Calculated properties

Task: estimate the r²SCAN result for monoclinic RhNi2Co2 [C2/m].
Answer: avg. Bader vol. (Co) 10.5 Å^3, avg. Bader vol. (Ni) 10.7 Å^3 and avg. Bader vol. (Rh) 14.7 Å^3

Q: What does r2SCAN+rVV10 give for cubic HgK2Po [Fm-3m]?
A: The avg. Bader vol. (K) is 22.1 Å^3, the avg. Bader vol. (Hg) is 41.4 Å^3 and the avg. Bader vol. (Po) is 58.4 Å^3.